Computed values

[PBEsol] ZrTa3 [Fm-3m], constrained to the TiTa3 lattice: mean nearest-neighbor separation = 2.823 Å, average nearest-neighbor distance at the 8-coordinate Zr site = 2.823 Å
[evGW@r²SCAN] HfSnW2O10 [Cm]: calculated lowest direct bandgap = 2.283 eV
[optB88-vdW] LiAgCu4Ga2S8 [Amm2], at 15 GPa: DOS within ~0.4 eV of EF = 0.508 states/eV per atom
[GAM] BaLaNiAsO6 [Cm]: calculated E_gap = 0.3 eV
[PBEsol] KV2S2O [P4/mmm]: volume per atom = 17 Å3/atom
[optB88-vdW] HgSn3TeSe3 [Amm2] (remark: doubtful: it includes the strain energy of another functional's geometry): formation enthalpy = -0.4 eV/atom
[GFN1-xTB (tight binding)] Pb3SeTe2 [Cmmm], at 2 GPa: volume per atom = 24 Å3/atom
[HSE06] Hf2SnSe6 [C2/m]: calculated E_gap = 1.0 eV
[WC] ordered Cd0.75Zn0.25Se0.75Te0.25 [Pmm2]: calculated E_gap = 0.4 eV
[PET-OMat-S (machine-learned potential)] ZrNi8 [I4/mmm]: B0 = 184 GPa
[HSE06] ordered Sn1.5SiGe0.5N4 [Cm], at p = 5 GPa: calculated E_gap = 2.5 eV
[SevenNet-0 (machine-learned potential)] V15Co [Cmmm] (remark: doubtful: it relaxed to a cell whose proportions differ from the given one's by over 8%): volume per atom = 13 Å3/atom
[r²SCAN] Ru2CuAl [P4/mmm]: θD from the mean sound velocity = 489.0 K
[HSE06] ZrNi3Ge2Si2 [Pm]: volume per atom = 14 Å3/atom
[WC] L10 iron platinum [P4/mmm], at p = 4 GPa (remark: doubtful): MAE (positive for easy axis) = 1.452 meV per atom
[TASK] Mg2LaNi9 [R-3m] (remark: doubtful): degree of spin polarisation around EF = -46.13 %, largest local spin magnetic moment μ_spin = 0.393 Bohr magnetons
[TPSS] BaPb3S4 [Cmmm]: volume per atom = 28 Å3/atom
[SevenNet-l3i5 (machine-learned potential)] diyttrium carbide electride, -1.5% biaxial strain parallel to (10-10): E_strain = 4.276 meV per atom, average in-plane stress (σxx + σyy)/2 (tensile > 0) = -2.023 GPa
[HSE06] Cs2ZnSi [Cmcm]: volume per atom = 39 Å3/atom
[PBEsol] RuCoCu2Al6 [P3m1]: lowest zone-center optical phonon frequency (negative if imaginary) = 97.87 cm^-1
[r²SCAN] ordered Ba0.5Sr0.5Bi2O6 [C2/m], -1.6% biaxial strain parallel to (001): me* = 0.43 m0
[PBEsol] LiCo3C [Pm-3m]: lowest zone-center optical phonon frequency (negative if imaginary) = 128.3 cm^-1
[GAM] AuAg2Sn4 [C2/m], +3% biaxial strain parallel to (001): DOS within ~0.2 eV of EF = 0.426 states/eV per atom
[PBEsol] Y3B [R-3m]: volume per atom = 26 Å3/atom